Calculated properties

SiO2/Si(111), Si atom (bonded to 1 O at 1.67 Å and 3 Si at 2.32 to 2.38 Å; 5.4 Å from the defect's centre; 0.8 Å into the Si from the interface) at interstitial H (charge +1; 1.2 Å into the amorphous SiO2 from the interface) in a stack by PBEsol ΔSCF on HSE06 geometries (remark: atoms' shifts narrowly missed their lab check; one small model of the interface; a lower structure may be missing; the frozen core made Si's shifts 12% too large in test molecules) => ΔBE (Si 2p, same atom, with defect minus without) 0.33 eV, Si 2p chemical shift due to initial-state effects, relative to the same atom in the defect-free system 0.35 eV, ΔEB^final(Si 2p), screening term only, vs. the same atom without the defect -0.02 eV